DFT results

Formula, System, Functional, Remark, Reaction threshold energy from thermochemistry at 0 K [eV]
the gas-phase ion-pair formation e⁻ + GaMe2(OtBu) → GaMe(OtBu)⁺ + CH3⁻ + e⁻, -, r2SCAN-D4//ωB97X-D3(BJ), not checked against measurements, 9.34
gas-phase dissociative ionization e⁻ + AlH(SiMe3) → Al(SiMe3)⁺ + H + 2 e⁻, -, CCSD(T)//ωB97X-D3(BJ), not checked against measurements, 8.93
reaction Mg(OH)2(g) + e⁻ → Mg(OH)⁺(g) + OH(g) + 2e⁻, -, PBE0-D3(BJ)//ωB97X-D3(BJ), not checked against measurements, 11.95
gas-phase ion-pair formation e⁻ + ZnEt2(NCMe) → ZnEt(NCMe)⁺ + C2H5⁻ + e⁻, NCMe: acetonitrile, PBE0-D3(BJ)//ωB97X-D3(BJ), not checked against measurements, 7.87
gas-phase ion-pair formation e⁻ + Ir(dmae) → Ir⁻ + dmae⁺ (rearranged) + e⁻, dmae: 2-dimethylaminoethoxo, ωB97M-V//ωB97X-D3(BJ), not checked against measurements, 6.79
the gas-phase ion-pair formation e⁻ + GeH3(SH) → GeH2(SH)⁺ + H⁻ + e⁻, -, B2GP-PLYP-D3(BJ)//ωB97X-D3(BJ), not checked against measurements, 10.16
the gas-phase ion-pair formation e⁻ + Ru(CO)3(PMe3) → Ru(CO)2(PMe3)⁻ + CO⁺ + e⁻, -, ωB97M-V//ωB97X-D3(BJ), not checked against measurements, 15.07
gas-phase formation of a rearranged OAc⁺ ion via e⁻ + In(OAc)2 → In(OAc) + OAc⁺ + 2e⁻, -, ωB97M-V//ωB97X-D3(BJ), not checked against measurements, 9.79
the gas-phase dissociative ionization e⁻ + SiMe2(OSiMe3)2 → (CH3)2SiOSi(CH3)2OSi(CH3)3 + CH3⁺ + 2 e⁻, parent molecule: octamethyltrisiloxane, PBE0-D3(BJ)//ωB97X-D3(BJ), not checked against measurements, 13.84
the gas-phase dissociative ionization e⁻ + PtOCl2 → PtCl2 + O⁺ + 2 e⁻, -, B2GP-PLYP-D3(BJ)//ωB97X-D3(BJ), not checked against measurements; a ground state's spin is unsure, 16.23
"gas-phase dissociative electron attachment e⁻ + Ir(C4H6) → Ir⁻ + 1,3-C4H6", ligand: butadiene, CCSD(T)//ωB97X-D3(BJ), not checked against measurements; some of this molecule's thresholds have a large triples correction, 0.63
gas-phase dissociative electron attachment e⁻ + SnCl2(NMe2)2 → SnCl(NMe2)2⁻ + Cl, -, r2SCAN-D4//ωB97X-D3(BJ), not checked against measurements, 0.95
the gas-phase dissociative electron attachment e⁻ + GeCl3(NEtMe) → GeCl3 + NEtMe⁻, -, r2SCAN-D4//ωB97X-D3(BJ), not checked against measurements, 2.22
gas-phase dissociative ionization e⁻ + MoCp(NO) → Mo(NO) + Cp⁺ + 2 e⁻, -, B2GP-PLYP-D3(BJ)//ωB97X-D3(BJ), not checked against measurements; a ground state's spin is unsure, 12.00
the gas-phase dissociative electron attachment e⁻ + TiCl3Br → TiCl3⁻ + Br, -, CCSD(T)//ωB97X-D3(BJ), not checked against measurements; some of this molecule's thresholds have a large triples correction, 1.34
the gas-phase dissociative electron attachment e⁻ + AlF3(py) → AlF3⁻ + pyridine, py: pyridine, r2SCAN-D4//ωB97X-D3(BJ), not checked against measurements, 0.82
"dissociative electron ionisation of an isolated CH2FO molecule into HCHO⁺, atomic fluorine and 2 outgoing electrons", parent molecule: fluoromethoxy radical, PBE0-D3(BJ)//ωB97X-D3(BJ), not checked against measurements, 12.72
gas-phase dissociative ionization e⁻ + ZrCp2Cl → ZrCpCl + Cp⁺ + 2 e⁻, -, ωB97M-V//ωB97X-D3(BJ), not checked against measurements, 12.88
gas-phase CO⁺ formation via e⁻ + Ni(CO)3(PF3) → Ni(CO)2(PF3) + CO⁺ + 2e⁻, -, B2GP-PLYP-D3(BJ)//ωB97X-D3(BJ), not checked against measurements, 15.81
gas-phase dissociative electron attachment e⁻ + TiCl2(NEt2) → TiCl(NEt2)⁻ (rearranged) + Cl, -, B2GP-PLYP-D3(BJ)//ωB97X-D3(BJ), not checked against measurements; spin-contaminated, 4.44
"Cl⁻ formation from gaseous LaCl2Br by electron-induced ion-pair dissociation, leaving LaClBr⁺", -, r2SCAN-D4//ωB97X-D3(BJ), not checked against measurements, 7.64
gas-phase ion-pair formation e⁻ + SiH3Ph → SiH2Ph⁺ + H⁻ + e⁻, -, CCSD(T)//ωB97X-D3(BJ), not checked against measurements, 9.92
gas-phase dissociative electron attachment e⁻ + SiHEt2 → SiHEt + C2H5⁻, -, ωB97M-V//ωB97X-D3(BJ), not checked against measurements, 2.68
the gas-phase dissociative electron attachment e⁻ + Mg(OH)(OMe) → Mg(OH)⁻ + OCH3, -, CCSD(T)//ωB97X-D3(BJ), not checked against measurements, 3.01